Computed values

rVV10 predicts that S$_7$SeSn$_3$V in P3m1 (-3% biaxial (0001) strain at constant perpendicular cell length) has a magnetic moment of 0.09 μB/atom.

HSE predicts that In$_3$Pu in P4/mmm (remark: not the ground state) has a magnetic moment of 0.00 μB/atom.

v2-sregTM predicts that Rb2UBr6 in Fm-3m has a magnetic moment of 0.22 μB/atom.

r²SCAN gives Ru2Rh2Co in R3m a magnetic moment of 0.51 μB/atom.

r²SCAN gives CrN$_7$Ti$_5$Zr in R3m a magnetic moment of 0.17 μB/atom.

PBEsol+D3(BJ) predicts that AgCu2F4 in P-42m (at 1 GPa) has a magnetic moment of 0.14 μB/atom.

mBJ gives CuMnO$_2$ in P$\bar{1}$ (-1% strain applied along the [100] axis) a magnetic moment of 0.00 μB/atom.

r²SCAN gives C$_3$CsMnN$_3$ in Fm$\bar{3}$m a magnetic moment of 0.12 μB/atom.

DFT-LDA predicts that S$_3$Se$_5$VW$_3$ in P3m1 has a magnetic moment of 0.03 μB/atom.

OFR2 gives Co$_5$Mn$_3$Ni$_2$ in P3m1 (remark: doubtful) a magnetic moment of 0.61 μB/atom.

HSE gives BaIrO$_6$Pt in P312 (+0.5% equibiaxial strain in (0001)) a magnetic moment of 0.33 μB/atom.

r²SCAN+rVV10 gives V2MnPd9 in P4/mmm (on the lattice of Nb2MnPd9) a magnetic moment of 0.59 μB/atom.